Calculated properties

PET-OMAD-S (machine-learned potential) gives Sr2ClF3 (Pn-3m) (remark: doubtful: the cell and its end members may not have kept one structure) an energy of mixing from SrF2 and SrCl2 in the Fm-3m structure of 196.4 meV/atom.
LDA predicts that SrClF (F-43m) (remark: doubtful: the cell and its end members may not have kept one structure) has an energy of mixing from SrF2 and SrCl2 in the Fm-3m structure of 215.7 meV/atom.